Q: What does DD-RSH-CAM give for C on In's site in zinc-blende InP (F-43m) (remark: this method missed its lab check)?
A: The maximum stable charge state, q_max is 1 e.

Q: What does HSE06 ΔSCF on r²SCAN+rVV10 geometries give for an O atom (bonded to 2 H, and to Hf of the surface; donating an H bond to O) of intact adsorbed H2O on bare (-111) surface of monoclinic HfO2 (0.76 nm⁻² coverage) (remark: its lab check passed, but had no case like this; at best metastable, as a reacted form is lower)?
A: The BE(O 1s) relative to E_vac of the surface prior to adsorption (single-line experimental calibration) is 538.20 eV and the XPS chemical shift of O 1s from the substrate component is 2.71 eV.